Simulation summary

Calculations on the reaction Ru(dmbd)(CO)2* + H2 → Ru(dmbd)(CO)(H2)* + CO (with the co-reactant's H-H bond parted) on amorphous Si3N4 with 4.3 NH2 and 4.3 NH per nm², carrying the product of Ru(dmbd)(CO)3 → Ru(dmbd)(CO)2* + CO (A = 1.16 nm², P = 10 Pa) with transition-state theory on ωB97M-V//r²SCAN+rVV10 (remark: not checked against measurements; its edge-sharing tetrahedra may be unusually reactive; one patch of a glass that a learned potential made; the ligand could probably leave far faster unaided; the slab has a lower form; with estimated vibrations) yield a log10 of the first-order rate constant for reaction of the adsorbed species, in s⁻¹, at 250 °C of -7.7.